DFT results

## interstitial O in a-InGaZnO₄ at a reduced density of 5.53 g/cm³, charge -2, as an oxide ion, with O bonded to Zn at 1.88 Å, Ga at 1.91 Å, In at 2.29 Å
r2SCAN meta-GGA results
remark: a learned potential made the glass
highest harmonic LVM wavenumber of the defect in a rigid host: 610 cm-1
net atomic charge of that O from Bader analysis: -1.28 e